formula & case & functional & remark & result \\
\hline
S + Y system (two neutral atoms in free space) & lowest state identified, atoms colliding head-on, vs. initial relative kinetic energy & scalar-relativistic PBE0 & not checked against measurements & distance of closest approach r0 at E = 1 eV 1.718 angstrom; distance of closest approach r0 at E = 3 eV 1.665 angstrom; distance of closest approach r0 at E = 10 eV 1.532 angstrom; distance of closest approach r0 at E = 30 eV 1.321 angstrom; distance of closest approach r0 at E = 100 eV 1.041 angstrom; distance of closest approach r0 at E = 300 eV 0.782 angstrom \\
GaN(0001), with OH on three in four of the top Ga atoms and H2O on the rest & band of the scissor of OH2 bonded to Ga (the lower in wavenumber of 2 such; 2 modes per cell), 1.0 nm² cell & GGA-PBEsol & not checked against measurements; the slab has an unscreened polarization field & surface-normal component of the infrared intensity per cell 12 km/mol \\
Sn4 cluster on Ru(0001) & lowest total energy among the structures sampled, no cluster-surface reaction & GGA-PBEsol & the same calculation in r2SCAN+rVV10 missed its lab check; the program warned about an electronic state & energy released per atom on forming the adsorbed cluster from free gas-phase atoms (positive if exothermic) 4.97 eV \\
elementary step CH3C(C)CH* + * → CH3C(C)C* + H* on Ir(111) & - & optB88-vdW//rev-vdW-DF2 & not checked against measurements & reaction energy at infinite separation of the adsorbed species 0.40 eV \\
β-Ga2O3 & oxygen monovacancy (V_O), threefold-coordinated O site with two tetrahedral Ga neighbors, neutral charge state, defect concentration 1 × 10²⁰ cm⁻³, directionally averaged & PBEsol (partly with r2SCAN force constants) + T-matrix and Boltzmann transport & the same calculation in r2SCAN missed its lab check; a lower structure may have been missed; this charge state may not be the stable one & lattice contribution to thermal conductivity at 300 K including boundary scattering with Lb = 20 nm 5.29 W m-1 K-1; lattice contribution to thermal conductivity at 300 K including boundary scattering with Lb = 100 nm 8.40 W m-1 K-1; lattice contribution to thermal conductivity at 300 K including boundary scattering with Lb = 1000 nm 12.6 W m-1 K-1 \\
the gas-phase reaction Rh(Me-amd)(CO)2 + H2 → RhH(CO)2 + HMe-amd & Me-amd: N,N'-dimethylacetamidinato & transition-state theory on CCSD(T)//PBE0-D3(BJ) & not checked against measurements; the saddle lies below the separated products; a lower saddle may have been missed; oxidative addition wasn't searched & log10 of the effective first-order rate constant in s⁻¹ for 100 Pa of coreactant at 200 °C -5.3; log10 of the effective first-order rate constant in s⁻¹ for 100 Pa of coreactant at 300 °C -3.7; log10 of the effective first-order rate constant in s⁻¹ for 100 Pa of coreactant at 400 °C -2.6 \\
monolayer H-terminated Si(111) (one H per top Si atom) after uptake of a further 1.7 H atoms per nm² & reaction 1/2 H2(g) → H(surface), 1.15 nm² surface cell & HSE06//r2SCAN+rVV10 & r2SCAN+rVV10 missed its lab check on metals; a rebuilt layer, which a real surface needn't reach & mean differential reaction energy over the range from zero to this coverage 0.30 eV \\
AlF* + H* → Al* + HF* on the W(110) surface & - & harmonic transition-state theory on rev-vdW-DF2 & this method missed its lab check on barriers & log10(kf/s⁻¹) at 200 °C, per site at unit coverages -13.5; log10(kf/s⁻¹) at 300 °C, per site at unit coverages -8.6; log10(kf/s⁻¹) at 400 °C, per site at unit coverages -5.2; log10 of the reverse rate constant in s⁻¹ at 300 °C, per site at unit coverages 12.0 \\
gaseous CuBr2 & name: copper dibromide & r2SCAN-D4//ωB97X-D3(BJ) & not checked against measurements; the double hybrid and the other functionals disagree & vertical electron affinity 3.68 eV; adiabatic EA 3.68 eV; E(neutral) − E(anion) at the anion's equilibrium geometry 3.80 eV \\
amorphous In-Ga-Zn oxide (In:Ga:Zn = 3:1:1) & In atom (bonded to 5 O; 3.03 Å from the defect) at interstitial H (charge +1; as a hydroxyl; nearest metals In at 2.6 Å, In at 2.7 Å, In at 2.8 Å, Ga at 2.8 Å and In at 3.0 Å) & r²SCAN & not checked against measurements; a learned potential made the glass; without the cell's charged background, about 0.2 eV higher per unit of positive charge; with the core hole its sign may differ & In 1s binding energy shift without final-state effects, relative to the In average in the defect-free film 0.09 eV; initial-state chemical shift of the In 1s XPS binding energy from the same atom's defect-free value 0.18 eV \\
tetragonal Hf0.5Zr0.5O2 (P42/nmc) whose O sites are 6.25% vacant, uncompensated & stress-free, Hf16Zr16O60 SQS supercell, one configuration & LDA & not checked against measurements & calculated band gap Eg (counting any defect levels) 0.61 eV \\
non-crystalline Si2N2O with functional groups at areal densities of 1.7 nm⁻² (NH2), 3.4 nm⁻² (OH) and 3.4 nm⁻² (NH) & etch step (*NH)2(*O)Si(OH) + HCl(g) → (*NH)(*O)SiCl(OH) + *NH2 (HCl breaking the Si-N back bond), reacting Si: initial d(Si-O) = 1.62, 1.66 Å, d(Si-N) = 1.70, 1.73 Å, 1.73 Å bond broken, 1.18 nm² supercell & transition-state theory on r2SCAN+rVV10 & this method missed its lab check on barriers; a higher saddle may lie on the way; a proton is already shared or passed in the adsorbed state; its edge-sharing tetrahedra may be unusually reactive; one patch of a glass that a learned potential made; one site of one small amorphous model; the saddle covers only a later part of the step; the surface is metastable, as it has a lower form & log10 of the rate constant in s⁻¹ for reaction from the adsorbed state at 25 °C -3.8; log10 of the rate constant in s⁻¹ for reaction from the adsorbed state at 250 °C 3.2; log10 of the rate constant in s⁻¹ for reaction from the adsorbed state at 600 °C 7.0 \\